DFT results

With rev-vdW-DF2, we obtain for trigonal As1 S2 [#164] a computed band gap of 0.00 eV. Calculations on rhombohedral Ca1 Ge2 Se6 Ti1 [#146] with DFT (r2SCAN) yield a computed band gap of 1.05 eV.